NiTeO4 (P21/c), start: r²SCAN by spin-polarised G0W0@r²SCAN => G0W0 quasiparticle energy of the lowest unoccupied d level measured from EC (r2SCAN start) 1.65 eV